We ran PBEsol on r2SCAN geometries on Ru migration by the interstitial mechanism in Hf [P63/mmc] (remark: the same calculation in r2SCAN missed its lab check; a lower path may be missing) and found that its energy of the highest saddle above the substitutional guest is 1.76 eV.
We ran RPBE on r2SCAN geometries on Ni_{i} diffusion in tantalum (Ta) [#229] (remark: the same calculation in r2SCAN missed its lab check) and found that its energy of the highest saddle above the substitutional guest is 2.50 eV.
We ran optB86b-vdW on r2SCAN geometries on Si migration by the interstitial mechanism in Ti [P63/mmc] (remark: the same calculation in r2SCAN missed its lab check) and found that its energy of the highest saddle above the substitutional guest is 2.54 eV.
We ran PBEsol on r2SCAN geometries on Co_{i} diffusion in tungsten (W) [#223] (remark: the same calculation in r2SCAN missed its lab check) and found that its energy of the highest saddle above the substitutional guest is 4.65 eV.
When Si migration by the interstitial mechanism in Zr [P63/mmc] is calculated with RPBE on r2SCAN geometries (remark: the same calculation in r2SCAN missed its lab check), the energy of the highest saddle above the substitutional guest is 1.74 eV.